Simulation summary

Compound & Symmetry & System & Theory & Remark & Result \\
\hline
Ta5V2 & R-3m & - & PET-OMAD-S (machine-learned potential) & - & lowest Γ-point phonon frequency excluding acoustic modes (imaginary reported as negative) 75.83 cm^-1 \\
monoclinic Nb₂Se₅ & C2/c, monoclinic & - & rev-vdW-DF2 & - & E_form -0.51 eV/atom \\
MgZrIrRh & F-43m & - & GGA-PBEsol & without LO-TO splitting & highest optical phonon frequency at Γ 304 cm^-1 \\
monoclinic Pt₂SnS₂Te₄ & C2/m, monoclinic & - & r2SCAN+D3(BJ) & - & E_form -0.43 eV/atom \\
BaAg2As2 & I4/mmm & on the lattice of BaAg2Si2 & HSE & - & density of states N(E) averaged over approximately E_F ± 0.2 eV 0.160 states/eV per atom \\
orthorhombic HfSc₂S₄ & Cmmm, orthorhombic & - & SG4 & - & density of states N(E) averaged over approximately E_F ± 0.2 eV 0.398 states/eV per atom \\
Lu2SiSe & R-3m & - & GGA-PBEsol & - & intrinsic resistivity at 300 K 26.5 μΩ-cm \\
monoclinic ordered ZnS₀.₄Se₀.₂Te₀.₄ & Cm, monoclinic & - & GGA-PBEsol & doubtful & mean high-frequency relative permittivity 7.736; zero-frequency electronic refractive index (directional average) 2.781 \\
rhombohedral ordered MgS₀.₂₅Se₀.₂₅Te₀.₅ & R3m, rhombohedral & - & GGA-PBEsol & without LO-TO splitting & highest optical phonon frequency at Γ 353 cm^-1 \\
tetragonal Ni₂HfB₂ & I4/mmm, tetragonal & - & rMS-RPBEl & - & density of states N(E) averaged over approximately E_F ± 0.2 eV 0.519 states/eV per atom \\
orthorhombic HfSi₂GeO₈ & Cmm2, orthorhombic & - & DSH & - & calculated band-gap energy 6.15 eV \\
trigonal Mg₅CaAs₄ & P3̄m1, trigonal & - & r²SCAN & - & electron band mass 0.38 mₑ \\
tetragonal Al₃CoPt₂ & P4/mmm, tetragonal & -0.75% [110] uniaxial strain & r²SCAN & - & density of states N(E) averaged over approximately E_F ± 0.2 eV 0.436 states/eV per atom; strain energy per atom 0.332 meV per atom; uniaxial tensile stress (negative in compression) -1.264 GPa \\
cubic PdZr₆Sb & Pm3̄, cubic & - & GGA-PBEsol & - & lowest Γ-point phonon frequency excluding acoustic modes (imaginary reported as negative) 105.9 cm^-1; dimensionless electron–phonon coupling λ_el-ph 0.263; electronic mean free path at T = 300 K 4.478 nm \\
trigonal ordered Ga₀.₈₇₅Al₀.₁₂₅S & P3m1, trigonal & +0.5% [112̄0] uniaxial strain & r2SCAN+D3(BJ) & - & calculated direct band gap 2.196 eV \\
cubic LuKCs₂Cl₆ & Fm3̄m, cubic & - & optB88-vdW & - & volume per atom 33.5 Å3/atom \\